{"formula": "ferroelectric orthorhombic hafnium oxide", "case": "La_Hf, charge +2, spin 3/2, about C1 symmetry, nucleus: O with 3 Hf at 2.14 to 2.27 Å and 1 O at 2.29 Å, with the most spin", "xc": "r²SCAN on HSE06 geometries", "remark": "a lower, rearranged state exists; the ground state is unsure; the defect's images may have set the spin's place; the electron may be partly the host's own; in a test radical the isotropic part was over 25% off the all-electron value", "isotropic ¹⁷O hyperfine constant A_iso [MHz]": -28.0, "anisotropic ¹⁷O hyperfine coupling constant b (A∥ = a + 2b) [MHz]": -28.1}
{"formula": "monoclinic ZrO2", "sg": "P21/c", "case": "W on Zr's site, charge -1, spin 3/2, about C1 symmetry, nucleus: O with 2 Zr at 2.03 to 2.08 Å and 1 W at 2.06 Å, 2.06 Å from the atom with the most spin", "xc": "HSE06 hybrid DFT", "isotropic ¹⁷O hyperfine constant A_iso [MHz]": -0.23, "anisotropic ¹⁷O hyperfine coupling constant b (A∥ = a + 2b) [MHz]": 1.82, "electric quadrupole interaction constant eQV_zz/h of O-17 [MHz]": -1.42, "electric field gradient asymmetry parameter": 0.89, "atomic spin population (Voronoi partitioning) [electrons]": 0.087, "spin-up minus spin-down p occupation in the atom's PAW sphere [electrons]": 0.018}
{"formula": "α-alumina", "case": "La_Al–Mg_Al pair, charge 0, spin 1/2, about C1 symmetry, nucleus: O with 3 Al at 1.86 to 1.97 Å, 1 O at 2.12 Å and 1 Mg at 2.27 Å, with the most spin", "xc": "DD-PBE0 on HSE06 geometries", "isotropic ¹⁷O hyperfine constant A_iso [MHz]": -70.3, "anisotropic ¹⁷O hyperfine coupling constant b (A∥ = a + 2b) [MHz]": -83.6, "electric quadrupole interaction constant eQV_zz/h of O-17 [MHz]": -7.93, "atomic spin population (Voronoi partitioning) [electrons]": 0.505}